| compound | space group | system | method | remark | result |
|---|---|---|---|---|---|
| ordered Sn0.5Si0.5O2 | P2_1 | - | PBEsol | - | hole eff. mass (directional harmonic avg.) 4.577 mₑ |
| ordered AgCl0.5I0.5 | P3m1 | - | GFN1-xTB (tight binding) | - | volume 32 Å³ per atom |
| Sr3O2S | P-3m1 | - | PBEsol | - | E_form -2.5 eV/atom |
| ordered ZnSe0.875Te0.125 | R3m | - | Stillinger-Weber (force field) | - | elastic constant C44 24.33 GPa |
| MgPbO2 | Amm2 | -1.5% biaxial strain parallel to (010), zero out-of-plane strain | PBE | - | hole eff. mass (directional harmonic avg.) 0.627 mₑ |
| NiN | F-43m | - | PBEsol | - | bulk modulus K 238 GPa |
| HfTaCN | R3m | - | PBE | - | volume 12 Å³ per atom |
| Tl2SnTe3 | C2/m | - | LDA | doubtful: it includes the strain energy of another functional's geometry | E_form -0.1 eV/atom |
| ordered Zn0.5Hg0.5S0.5Se0.5 | R3m | - | PW91 | - | hole eff. mass (directional harmonic avg.) 0.109 mₑ |
| In2PAs | P3m1 | - | PBE+D3(BJ) | - | volume 27 Å³ per atom |
| CdAs2O6 | P-31m | - | PET-OMat-S (machine-learned potential) | - | G_VRH 59.13 GPa; Young's modulus (Voigt–Reuss–Hill average) 153.6 GPa; elastic constant C11 296.6 GPa; elastic constant C12 125.8 GPa; elastic constant C13 61.20 GPa; elastic constant C33 150.8 GPa |
| ZrMoN2 | P-6m2 | pressurized to 7.5 GPa | PBE | - | density of states N(E) averaged over approximately E_F ± 0.2 eV 0.521 states/eV per atom; ⟨v_F⟩ 2.686 10⁵ m/s |
| R8 Ge | R-3 | - | SCAN | - | calculated VBM–CBM gap 0.0 eV |
| Sr2HfSnO6 | I4/m | - | PBE | - | effective mass of electrons 0.38 mₑ |
| ZrSnS4 | - | sheet, +2.4% uniaxial strain in its plane, at right angles to a shortest lattice vector, other dimensions held | r2SCAN | - | mean nearest-neighbor separation 2.560 Å; vertical distance between the top and bottom atoms 2.863 Å; distance from sulfur to the closest atom in its first coordination shell 2.558 Å; longest S–X distance (X = first-shell neighbor) 2.654 Å |
| MgMnO3 | Pm-3m | - | CHGNet 0.3.0 (machine-learned potential) | - | volume 10 Å³ per atom |